Simulation summary

SnPb3Se2Te2 (No. 160) by DFT-r2SCAN (remark: doubtful: it includes the strain energy of another functional's geometry) → energy of formation -0.52 eV per atom
SrNiRuGe2 (No. 119) by MACE-MPA-0 (machine-learned potential) → energy of formation -0.51 eV per atom